DFT results

At the transition-state theory on optB88-vdW//r2SCAN+rVV10 (no better than guessing on published processes) level, the initial uptake of (2,4-dimethylpentadienyl)(ethylcyclopentadienyl)ruthenium with no inhibitor on bare Ru(0001) versus amorphous Ta2O5 with 4.7 OH per nm² (precursor at 10 Pa) (remark: r2SCAN+rVV10 missed its lab check on sticking probabilities; first steps on ideal surfaces, not a film's selectivity; one patch of a glass that a learned potential made; the limits are for a further step that takes 1 s or no time; the slab has a lower form; this approach missed its lab check on selectivity; uptake on Ru(0001) may be too high; uptake on Ta2O5 may be too low) shows an upper limit of log10 of the uptake rate on Ru(0001) over that on Ta2O5 at 150 °C of 5.6.